Computed values

Crystal & Symmetry & Case & Method & Remark & Result \\
\hline
Sr2Mg2PdPtSi4 & C222 & +2.25% biaxial strain in the (100) plane & GGA-PBEsol & - & density of states within about 0.2 eV of the Fermi energy 0.326 states/eV per atom; strain energy 10.25 meV per atom; average in-plane stress (tensile positive) 3.756 GPa \\
Al-Co-Ga compound AlCo$_{2}$Ga & Fm$\bar{3}$m & - & HSE & without LO-TO splitting & highest optical phonon frequency at Γ 342 cm⁻¹ \\
Rh-Pt compound RhPt$_{3}$ & P4/mmm & - & r2SCAN+D3(BJ)-ATM & - & ρλ perpendicular to the c-axis 3.739 10⁻¹⁶ Ω m²; out-of-plane (c-axis) ρλ product 4.470 10⁻¹⁶ Ω m²; E − E(Pm$\bar{3}$m) 0.52 meV per atom \\
Nb-Pt compound NbPt & P4/mmm & - & WC & - & density of states within about 0.2 eV of the Fermi energy 0.596 states/eV per atom; mean Fermi velocity ⟨v$_{F}$⟩ 6.156 10⁵ m/s \\
AgPt3 & Pmmm & - & PBEsol+SOC & - & density of states within about 0.2 eV of the Fermi energy 1.159 states/eV per atom; mean Fermi velocity ⟨v$_{F}$⟩ 2.910 10⁵ m/s \\
LaReSi2 & Cmcm & on the lattice of LaMnSi2 & r²SCAN & without LO-TO splitting & highest optical phonon frequency at Γ 414 cm⁻¹ \\
Hf-V-Co compound Hf$_{2}$V$_{3}$Co & R$\bar{3}$m & - & PBEsol+DMFT & - & maximum long-time d-shell magnetic moment in the paramagnetic phase 0.232 Bohr magnetons; largest instantaneous d-shell magnetic moment 1.913 Bohr magnetons; ratio of the quasiparticle effective mass to the band mass 1.258 \\
TiPtS3Te & P3m1 & on the lattice of ZrPtS3Te & r2SCAN+D3(BJ) & doubtful & lowest Γ-point phonon frequency excluding acoustic modes (imaginary reported as negative) -36.12 cm⁻¹ \\
Hg6S5Se & R3m & - & r²SCAN & - & lowest Γ-point phonon frequency excluding acoustic modes (imaginary reported as negative) 15.37 cm⁻¹ \\
Sc-Ti-W compound ScTiW$_{4}$ & F$\bar{4}$3m & at the lattice parameters of ScTiFe$_{4}$ & LDA (VWN) & - & density of states within about 0.2 eV of the Fermi energy 0.520 states/eV per atom \\
BaSrF$_{2}$ (barium strontium fluoride) & R$\bar{3}$m & -1.5% isotropic strain within the (0001) plane & GGA-PBEsol & - & calculated E$_{gap}$ 0.0 eV \\
KLa2TaS4O2 & P-1 & - & GGA-PBEsol & - & cell volume per atom 22 Å³ per atom \\